Calculated properties

Task: estimate the HSE06 result for an oxygen divacancy (VO–VO) in hafnia (No. 29) (charge -1, spin 1/2, on the O site with 4 Hf at a mean 2.18 Å and the O site with 4 Hf at a mean 2.18 Å, about C1 symmetry, nucleus: Hf with 6 O at 2.03 to 2.20 Å, 3.32 Å from the atom with the most spin) (remark: hardly checked against measurements for such a metal; this charge is never the stable one; the electron may be partly the host's own; the orbital term is left out, and may be large; the isotropic part lacks core polarization).
Answer: isotropic hyperfine coupling constant of ¹⁷⁷Hf 17.6 MHz and dipolar ¹⁷⁷Hf hyperfine coupling constant T (A∥ = a_iso + 2T) 1.99 MHz